{"compound": "H-covered Si(001)-2×1, strained by +1.5% in its plane", "system": "reaction GeH4(g) + H* → GeH3* + H2(g) (exchange with a surface group; the molecule's Ge atom gives one of its own H atoms to the leaving group, and takes the surface's) at a surface Si atom, 2.44 nm² cell", "method": "ωB97M-V//r2SCAN+rVV10", "remark": "not checked against measurements; a lower path may exist", "activation barrier (from the adsorbed state) [eV]": 2.33, "transition-state energy (relative to the separated reactants) [eV]": 2.05, "reverse barrier (from the adsorbed products) [eV]": 2.34, "overall barrier (largest rise from any state to a later one, desorption included) [eV]": 2.33}
{"compound": "hafnium dioxide", "space_group": "Pca2_1, no. 29", "system": "N(O) center, energetically preferred configuration in each charge state", "method": "r²SCAN", "remark": "not checked against measurements", "lowest principal value of the elastic dipole (positive if it expands the crystal) (charge +1, Fermi level at the valence band top) [eV]": 0.7, "middle principal value of the elastic dipole (positive if it expands the crystal) (charge +1, Fermi level at the valence band top) [eV]": 8.1, "highest principal value of the elastic dipole (positive if it expands the crystal) (charge +1, Fermi level at the valence band top) [eV]": 11.4}
{"compound": "ZrO2 + 6.25 at.% Gd + 6.25 at.% Ta (cation basis), orthorhombic Pbca, antipolar", "system": "0 GPa, Zr28Gd2Ta2O64 quasirandom supercell, single configuration", "method": "LDA", "remark": "not checked against measurements; 4f levels left out", "theoretical band gap (counting any defect levels) [eV]": 3.6}
{"compound": "4H-SiC(0001), with one H on each top Si atom, after adsorbing 6.1 HCl per nm²", "system": "lateral cell area of 0.98 nm²", "method": "HSE06//r2SCAN+rVV10", "remark": "a rebuilt layer, which a real surface needn't reach; on the hexagonally stacked one of this polytype's two terraces; r2SCAN+rVV10 missed its lab check on level shifts", "highest occupied level of the slab's upper half (relative to vacuum) [eV]": -6.50, "lowest unoccupied level of the slab's upper half (relative to vacuum) [eV]": -3.32}
{"compound": "interstitial Cu atom in amorphous hydrogenated silicon carbonitride, a-SiCN:H, containing 21 at.% H", "system": "q = 0, ensemble mean over amorphous models, lowest-energy site in each", "method": "DD-PBE0 on r2SCAN geometries", "remark": "not checked against measurements; the glass is a bond-switching model; charge or spin leaves the guest in some cells; the guest binds to a flaw of the glass in some cells; the glass settled further in some cells", "solution energy (against a free Cu atom) [eV]": -2.42}
{"compound": "zinc blende AlN with Lu on 8.33% of the cation sites", "system": "stress-free, one quasi-random Al44Lu4N48 cell", "method": "HSE06 on r2SCAN+rVV10 geometries", "remark": "not checked against measurements", "energy relative to the wurtzite phase [meV per formula unit]": 64.5}
{"compound": "gaseous SeEtCl", "system": "name: chloro(ethyl)selenium", "method": "ωB97X-D3(BJ)", "Se-C distance (center to ligand) [Å]": 1.939, "Se-Cl distance [Å]": 2.160, "C-Se-Cl angle [degrees]": 97}
{"compound": "reaction Rh(C2H4)2(acac)(g) + 8 H2O(g) → Rh(s) + 2 C2H4(g) + 5 CO2(g) + 23/2 H2(g)", "system": "acac: acetylacetonate", "method": "CCSD(T) with measured sublimation enthalpies", "reaction enthalpy at 298 K [eV]": 3.62}
{"compound": "polar orthorhombic (Pca21) HfO2 with La on 12.5% of the cation sites, Ge on 6.25% of the cation sites and compensating vacancies on 3.12% of the O sites", "system": "stress-free, one quasi-random Hf26La4Ge2O62 cell, single domain, axis 1 the long one and 3 along the polarization as counted from fluorite", "method": "GGA-PBEsol", "remark": "not checked against measurements; the polar phase is strongly distorted; uncertain, as one strain is very soft", "piezoelectric constant d33 [pm/V]": -2.1, "piezoelectric constant d31 [pm/V]": -6.4, "piezoelectric constant d32 [pm/V]": 2.4, "piezoelectric constant d15 [pm/V]": -14.2, "piezoelectric constant d24 [pm/V]": 9.3}
{"compound": "tungsten disilicide", "space_group": "I4/mmm, no. 139", "system": "off-center substitutional N at the Si site", "method": "RPBE", "remark": "not checked against measurements", "formation energy relative to that of N's most stable site (extreme W-rich limit, where a native defect costs no energy) [eV]": 0.00, "formation energy relative to that of N's most stable site (extreme Si-rich limit, where a native defect costs no energy) [eV]": 3.42, "formation energy relative to that of N's most stable site (chemical potentials midway between their two extremes) [eV]": 0.06}
{"compound": "gas-phase dissociative electron attachment e⁻ + SnMeF2 → SnMeF⁻ + F", "method": "B2GP-PLYP-D3(BJ)//ωB97X-D3(BJ)", "remark": "not checked against measurements", "thermochemical threshold energy at 0 K [eV]": 2.63}
{"compound": "gas-phase fragmentation of Al(SH) into atomic aluminum and SH", "method": "PBE0-D3(BJ)//ωB97X-D3(BJ)", "remark": "not checked against measurements", "bond dissociation energy at 0 K [eV]": 3.83}
{"compound": "aqueous conversion of [Zn(C2H2N3)(H2O)5]⁺ (octahedral, singlet, ligand bound by 1 ring N) to [Zn(C2H3N3)(OH)(H2O)2]⁺ (tetrahedral, singlet, ligand bound by 1 ring N, protonated at ring N)", "system": "balanced by liquid water; ligand, in any protonation state: 1,2,4-triazole", "method": "ωB97M-V/SMD//B3LYP-D4 with no outer waters", "remark": "not checked against measurements", "standard Gibbs energy change at 25 °C [kJ/mol]": 4.6}
{"compound": "aqueous-phase [La(C4H4O6)(H2O)7]+", "system": "capped square antiprismatic, singlet, ligand bound by 2 carboxyl O, protonated at alcohol O ×2; ligand, in any protonation state: L-tartrate", "method": "ωB97M-V/SMD//B3LYP-D4 with no outer waters", "intrinsic atomic orbital charge on La [e]": 1.67, "intrinsic atomic orbital charge on the L-tartrate ligand [e]": -1.44, "mean intrinsic atomic orbital charge per water ligand [e]": 0.11, "intrinsic atomic orbital charge on the most positive H [e]": 0.425}
{"compound": "gas-phase reaction ReCp(CO)2(N2) → ReCp(CO)(N2) + CO", "method": "a collision-limit estimate on ωB97M-V//PBE0-D3(BJ)", "remark": "not checked against measurements; a ground state's spin is unsure", "log10 of an upper bound on the high-pressure rate constant in s⁻¹ (200 °C)": -11.5, "log10 of an upper bound on the high-pressure rate constant in s⁻¹ (300 °C)": -6.3, "log10 of an upper bound on the high-pressure rate constant in s⁻¹ (400 °C)": -2.6}
{"compound": "CH3CH2CH2CH3* → CH3CH2CH2CH2* + H* on the Al-terminated θ-CuAl2(001) surface", "method": "optB88-vdW//rev-vdW-DF2", "remark": "the same calculation in rev-vdW-DF2 missed its lab check", "activation barrier from the adsorbed reactant [eV]": 1.50, "energy of the transition state relative to the gas-phase reactant [eV]": 1.06}
{"compound": "copper", "space_group": "Fm-3m, no. 225", "system": "open [11-2] step on the (111) surface, unreconstructed, monatomic step, from vicinal (243), terrace width 7.6 Å", "method": "GGA-PBEsol", "remark": "the same calculation in r2SCAN+rVV10 missed its lab check", "step formation energy per period [meV]": 617, "step formation energy per length [meV/Å]": 141.2}
{"compound": "gaseous AlMe3(thf)", "system": "name: trimethyl(tetrahydrofuran)aluminium", "method": "binary-encounter-Bethe (BEB) theory on Hartree-Fock orbitals with an ωB97M-V threshold", "remark": "not checked against measurements", "peak total electron-impact ionization cross section [Å²]": 23.6, "electron energy at the peak of the ionization cross section [eV]": 73}
{"compound": "SiFI adsorbed on Si-terminated C54-TiSi2(111)", "method": "optB88-vdW//rev-vdW-DF2", "remark": "the same calculation in rev-vdW-DF2 missed its lab check; some starts fell apart, so it may be short-lived", "formation energy (against HF(g), SiH4(g), HI(g) and H2(g)) [eV]": -2.49}
{"compound": "clean Ge(001)-(2×1) apart from the reaction site", "system": "reaction SiH2Cl* → SiH2* + Cl* (decomposition of an adsorbed fragment; the group's Cl moves to a surface Ge atom that is three or more bonds from its site, and its Si atom bonds to a surface Ge atom that is two bonds from its site) at the two atoms of one dimer (Ge-SiH2Cl and Ge-Cl), 2.56 nm² slab cell", "method": "HSE06-D3(BJ)//r2SCAN+rVV10", "remark": "r2SCAN+rVV10 missed its lab check on barriers; a higher saddle may lie on the way; a state with two lone dangling bonds may have a lower, spin-polarized form; other bonds change too", "activation barrier [eV]": 1.53, "reverse barrier [eV]": 0.92}
{"compound": "m-ZrO2 (space group P21/c) with substitutional Al at 12.5% and Ti at 6.25% of cation sites plus charge-compensating vacancies at 3.12% of O sites", "system": "0 GPa, Zr26Al4Ti2O62 quasirandom supercell, single configuration", "method": "r²SCAN", "remark": "not checked against measurements", "mean optical permittivity": 4.65}
{"compound": "isolated neutral P–Zn diatomic system", "system": "energies in the center-of-mass system, collision at zero impact parameter, lowest state found", "method": "scalar-relativistic ωB97M-V", "remark": "not checked against measurements", "distance of closest approach (at 1 eV) [Å]": 1.837, "distance of closest approach (at 3 eV) [Å]": 1.667, "distance of closest approach (at 10 eV) [Å]": 1.432, "distance of closest approach (at 30 eV) [Å]": 1.178, "distance of closest approach (at 100 eV) [Å]": 0.899, "distance of closest approach (at 300 eV) [Å]": 0.690}
{"compound": "gas-phase dissociative electron attachment e⁻ + AlCl2(OiPr) → AlCl2 + OiPr⁻", "method": "CCSD(T)//ωB97X-D3(BJ)", "remark": "not checked against measurements", "thermochemical threshold energy at 0 K [eV]": 3.19}
{"compound": "splitting of Al(CH3)3* into co-products Al(CH3)2* and CH3* on the (0001) face of cobalt", "method": "rev-vdW-DF2", "remark": "this method missed its lab check; it probably has a faster way to split; no saddle, as the path falls straight to the products; a reactant or product has no intact minimum", "energy of the proposed path's top relative to the gas-phase reactant [eV]": -1.38}